F-Si(110) surface with each top Si atom singly terminated, etch step (*Si)SiF3 + HF(g) → *SiH + SiF4(g) (HF breaking the last Si-Si back bond; once the site has reacted with 2 F2), 1.25 nm² supercell; HSE06-D3(BJ)//r2SCAN+rVV10 with a ωB97M-V cluster correction (remark: r2SCAN+rVV10 missed its lab check on barriers; a higher saddle may lie on the way; a lower path may exist; may include the relief of strain in an etched pit); activation energy of the reverse reaction starting from the adsorbed products 4.49 eV
amorphous SiO2 surface with 4.1 fluorine atoms per square nanometer, etch step (*O)SiF3 + ClF3(g) → *OClF2 + SiF4(g) (ClF3 breaking the last Si-O back bond; once the site has reacted with 1 HF), scission of the 1.61 Å bond at the Si with starting bonds Si-F 1.56, 1.57, 1.57 Å and Si-O 1.61 Å, in-plane cell area 1.45 nm²; HSE06-D3(BJ)//r2SCAN+rVV10 (remark: r2SCAN+rVV10 missed its lab check on barriers; a lower path may exist; one patch of a glass that a learned potential made; one site of one small amorphous model; other bonds change too; the surface is metastable, as it has a lower form); activation energy of the reverse reaction starting from the adsorbed products 0.71 eV
an O vacancy near the interface of amorphous HfO2 on amorphous Al2O3, 0.9 Å into the amorphous Al2O3 from interface 1, total charge 0, reaction: the O vacancy + H2 → 2 H on its cations; RPBE (remark: one path at one site in one model; the products have a lower arrangement; not checked against measurements); backward barrier 1.01 eV; energy of reaction (final minus initial state) -0.80 eV
near-interface As dangling bond backed by Al, Ga and In (one each) in an Al2O3 on As-terminated In0.5Ga0.5As(001) stack, 1.0 Å into the In0.5Ga0.5As from interface 2, the lower As-terminated (001) face of In0.5Ga0.5As against Al2O3, total charge 0, reaction: As-H + HF → As-F + H2; r2SCAN+rVV10 (remark: one path at one site in one model; an end point may not be fully relaxed; more than one step, with one saddle converged; not checked against measurements); backward barrier 0.09 eV